compound & symmetry & theory & V/N [A^3/atom] \\
\hline
SrMgAu2Si2 & P-3m1 & DFT (r2SCAN) & 20 \\